the gas-phase dissociation SiCl2(SMe)⁻ → SiCl2⁻ + SMe was studied in ωB97M-V//ωB97X-D3(BJ) (remark: not checked against measurements), where its fragmentation energy at 0 K equals 3.40 eV.
Within ωB97M-V//ωB97X-D3(BJ), the gas-phase dissociation SiH2(NHtBu)2⁺ → SiH2(NHtBu) + NHtBu⁺ (rearranged) (remark: not checked against measurements) is found to have a fragmentation energy at 0 K of 1.31 eV.
the gas-phase dissociation InMe2(iBu)⁺ → InMe(iBu)⁺ + CH3 was studied in ωB97M-V//ωB97X-D3(BJ) (remark: not checked against measurements), where its fragmentation energy at 0 K equals 0.72 eV.
Within ωB97M-V//ωB97X-D3(BJ), formation of the O⁺ fragment ion from gaseous BOF⁺ by neutral loss of BF (remark: not checked against measurements; unsure, as CCSD(T) disagrees) is found to have a fragmentation energy at 0 K of 8.23 eV.